tetragonal Al₂CuSe₄ (P4̄2m, no. 111), neutral selenium vacancy, 28-atom simulation cell by PBEsol -> D(E) averaged from about 0.4 eV below to about 0.4 eV above E_F 0.428 states/eV per atom
MoSi2 (Pnma), As substituting for Si (10-fold site), 1 in 16 by r²SCAN+D3(BJ)-ATM+SOC -> D(E) averaged from about 0.4 eV below to about 0.4 eV above E_F 0.117 states/eV per atom
MnNi2Zn (P4/mmm) by r2SCAN (remark: doubtful: it relaxed to a cell whose proportions differ from the given one's by over 8%) -> D(E) averaged from about 0.4 eV below to about 0.4 eV above E_F 0.317 states/eV per atom, spin polarization near the Fermi level -5.72 %, maximum atom-resolved spin moment 3.775 Bohr magnetons
orthorhombic AuCaIn (Pnma, no. 62) by r²SCAN+D4 -> D(E) averaged from about 0.4 eV below to about 0.4 eV above E_F 0.419 states/eV per atom
B2 NiMn (Pm-3m), Cd substituting for Mn, 1 in 16 by r²SCAN+rVV10 -> D(E) averaged from about 0.4 eV below to about 0.4 eV above E_F 0.464 states/eV per atom, spin polarization near the Fermi level -33.87 %, total magnetic moment per cell 71.86 Bohr magnetons, maximum atom-resolved spin moment 3.865 Bohr magnetons
ZrRuSi (Cc), neutral Si vacancy (next to 3 Ru and 6 Zr), 36-atom cell by PBEsol -> D(E) averaged from about 0.4 eV below to about 0.4 eV above E_F 0.513 states/eV per atom
rhombohedral ordered Zr₀.₃₇₅Ti₀.₆₂₅N (R3̄m, no. 166), oxygen atom occupying a nitrogen lattice site (site 1 of 4), 12.5% O substitution by HSE06 -> D(E) averaged from about 0.4 eV below to about 0.4 eV above E_F 0.320 states/eV per atom
tetragonal Co₄CuPt₅ (P4/mmm, no. 123) by AM05 -> D(E) averaged from about 0.4 eV below to about 0.4 eV above E_F 1.086 states/eV per atom, spin polarization near the Fermi level -47.99 %, maximum atom-resolved spin moment 1.824 Bohr magnetons